According to PBEsol, tetragonal VRh$_{2}$ (I4/mmm) has an elastic constant C$_{13}$ of 210.2 GPa, an elastic constant C$_{33}$ of 386.2 GPa, an elastic constant C$_{44}$ of 138.7 GPa, a ν$_{H}$ of 0.322, a longitudinal sound velocity v$_{l}$ (polycrystalline) of 6.152 km s⁻¹ and an isotropic aggregate V$_{S}$ of 3.154 km s⁻¹. According to r2SCAN, tetragonal Ba$_{2}$ScAgO$_{4}$ (P4/mmm) has an elastic constant C$_{13}$ of 45.18 GPa, an elastic constant C$_{33}$ of 194.9 GPa, an elastic constant C$_{44}$ of 15.20 GPa, a ν$_{H}$ of 0.326, a longitudinal sound velocity v$_{l}$ (polycrystalline) of 4.947 km s⁻¹ and an isotropic aggregate V$_{S}$ of 2.514 km s⁻¹. At the r2SCAN level, MnIrCoAl (P4/nmm) shows an elastic constant C$_{13}$ of 134.5 GPa, an elastic constant C$_{33}$ of 263.1 GPa, an elastic constant C$_{44}$ of 130.3 GPa, a maximum local spin moment of 3.540 Bohr magnetons, an orbital contribution to the magnetic moment of the most magnetic element of 0.035 Bohr magnetons and a ν$_{H}$ of 0.268. At the HSE06 level, tetragonal WRh$_{2}$Al (P4/mmm) shows an elastic constant C$_{13}$ of 180.2 GPa, an elastic constant C$_{33}$ of 423.3 GPa, an elastic constant C$_{44}$ of 183.4 GPa, a ν$_{H}$ of 0.253, a longitudinal sound velocity v$_{l}$ (polycrystalline) of 6.229 km s⁻¹ and an isotropic aggregate V$_{S}$ of 3.584 km s⁻¹. According to r2SCAN, hexagonal ordered Li$_{3}$As$_{0.5}$Sb$_{0.5}$ (P$\bar{6}$m2) has an elastic constant C$_{13}$ of 2.23 GPa, an elastic constant C$_{33}$ of 84.74 GPa, an elastic constant C$_{44}$ of 18.85 GPa, a ν$_{H}$ of 0.172, a longitudinal sound velocity v$_{l}$ (polycrystalline) of 5.012 km s⁻¹ and an isotropic aggregate V$_{S}$ of 3.154 km s⁻¹. At the PBEsol level, tetragonal YNbO$_{4}$ (I4$_{1}$/amd) shows an elastic constant C$_{13}$ of 85.13 GPa, an elastic constant C$_{33}$ of 269.1 GPa, an elastic constant C$_{44}$ of 30.61 GPa, a ν$_{H}$ of 0.358, a longitudinal sound velocity v$_{l}$ (polycrystalline) of 6.370 km s⁻¹ and an isotropic aggregate V$_{S}$ of 2.999 km s⁻¹. At the PBEsol level, Al2CS (P-4m2) shows an elastic constant C$_{13}$ of 82.49 GPa, an elastic constant C$_{33}$ of 188.4 GPa, an elastic constant C$_{44}$ of 82.25 GPa, a ν$_{H}$ of 0.263, a longitudinal sound velocity v$_{l}$ (polycrystalline) of 8.774 km s⁻¹ and an isotropic aggregate V$_{S}$ of 4.974 km s⁻¹. At the r2SCAN level, RbLiHgSe2 (I-4m2) shows an elastic constant C$_{13}$ of 13.42 GPa, an elastic constant C$_{33}$ of 38.39 GPa, an elastic constant C$_{44}$ of 8.52 GPa, a ν$_{H}$ of 0.281, a longitudinal sound velocity v$_{l}$ (polycrystalline) of 2.738 km s⁻¹ and an isotropic aggregate V$_{S}$ of 1.512 km s⁻¹.